Calculations on rocksalt titanium carbide [Fm-3m, No. 225] (uniaxially strained by +0.75% along [001]) with DFT-PBEsol yield an electron-phonon resistivity at 300 K of 12.7 μΩ cm. Measurements on unstrained TiC (Fm-3m) find a resistivity of 60 μΩ cm (298 K).

Calculations on Mg2NiN2 [Fmmm] with PBEsol+DMFT yield a largest persistent d-electron local moment in the paramagnet of 0.354 μ_B, a largest unscreened (instantaneous) d-shell local moment of 1.111 μ_B and a m*/m_band of 1.559.

Calculations on Ru5PdSi4 (ruthenium palladium silicide) [P4/mmm, No. 123] (at the lattice parameters of Ru5GeSi4) with DFT-r2SCAN yield a density of states within about 0.2 eV of the Fermi energy of 0.628 states/eV per atom.

With vdW-DF3-opt2, we obtain for SrIr2As2 (strontium iridium arsenide) [I4/mmm, No. 139] a lowest optical phonon frequency at Γ (imaginary shown as negative) of 89.50 1/cm.

With TM, we obtain for Au2Si (gold silicide) [Cmc21, No. 36] a mean atomic volume of 17.8 A^3/atom.

Calculations on CGeTa2 [P63/mmc, No. 194] with PET-OMat-S (machine-learned potential) yield a mean atomic volume of 14.3 A^3/atom.

With DFT-PBEsol, we obtain for BiTaO4 (bismuth tantalate) [C2, No. 5] an absorption edge at α = 10 μm⁻¹ of 3.540 eV, a reflectance at 589 nm of 19.90 %, a RI at 589 nm of 2.611, an optical constant k at λ = 589 nm of 0.000, a RI at 193 nm of 1.661 and an optical constant k at λ = 193 nm of 1.758.

With PET-OMat-S (machine-learned potential), we obtain for LuAg2GaS4 (lutetium silver gallium sulfide) [I-4, No. 82] (remark: without LO-TO splitting) a highest Γ-point phonon frequency of 334 1/cm.

Calculations on MgZnTiSnO6 [R3] with DFT-PBEsol yield an average high-frequency dielectric constant of 4.888, a direction-averaged n(0) of 2.211 and a birefringence (ne − no) of -0.215.

Calculations on D022 InPd3 (uniaxially strained by +0.75% along [110]) with DFT-HSE06 yield a mean atomic volume of 16.1 A^3/atom.

With DFT-HSE06, we obtain for wurtzite cadmium oxide [P63mc, No. 186] a theoretical bandgap of 1.10 eV. Experimentally, CdO (rock-salt, Fm-3m) has a band gap of 0.8 eV (298 K, indirect).

Calculations on Al2Ga2SeTe5 [Cm, No. 8] with DFT (LDA) yield an E_f of -0.38 eV atom⁻¹.